Computed values

We ran DD-r2SCANH on rhombohedral KTaF6 (#166) and found that its theoretical bandgap energy is 12.46 eV.
We ran DFT-LDA on monoclinic NbWSe5 (#11) (+1.6% biaxial strain in the (100) plane) and found that its theoretical bandgap energy is 0.00 eV.